r²SCAN predicts that AuFeV2O7 in C2 has a net magnetic moment of 0.46 μB per atom.

PBE predicts that Ni3TeO6 in R3 (remark: not the ground state) has a net magnetic moment of 0.60 μB per atom.

SCAN gives cubic MnTi2O4 a net magnetic moment of 0.43 μB per atom.

LDA gives a sheet of VHfS2Se2 a net magnetic moment of 0.18 μB per atom.

LDA predicts that MnPTe3 in C2/m, #12 has a net magnetic moment of 0.00 μB per atom.

PBEsol predicts that CuZr in Pm-3m (+1.6% uniaxial strain along [110], other dimensions held) (remark: doubtful) has a net magnetic moment of 0.12 μB per atom.

PBE+U predicts that Ba2FeSn2O7 in P-42_1m, #113 has a net magnetic moment of 0.00 μB per atom.

PW91 predicts that CrFeSeTe in P3m1, #156 has a net magnetic moment of 1.00 μB per atom.

PBEsol predicts that MnVS4 in Cmmm, #65 has a net magnetic moment of 0.29 μB per atom.

PBEsol gives Co3Sn2 in R-3m (+4.5% biaxial strain in the (0001) plane, other dimensions held) a net magnetic moment of 0.35 μB per atom.

PBE predicts that FeCoMnNi in P4mm, #99 has a net magnetic moment of 2.18 μB per atom. Experimentally, FeCoMnNi (fcc, Fm-3m) has a saturation moment per atom of 0.19 μB (as-cast, not at 0 K).

r²SCAN predicts that Pb2RuTiO6 in I4/m, #87 has a net magnetic moment of 0.20 μB per atom.

PBE predicts that Fe3SSe2 in P3m1, #156 has a net magnetic moment of 1.06 μB per atom.

HSE06 gives CrPS4 in C2/m, #12 (AFM, alternating (110) planes) a net magnetic moment of 0.00 μB per atom.

PBE gives Mn3AgN in P-4m2, #115 a net magnetic moment of 0.00 μB per atom.

PBE+U predicts that Mn2Ni2Ta2O9 in P-3c1, #165 has a net magnetic moment of 0.00 μB per atom.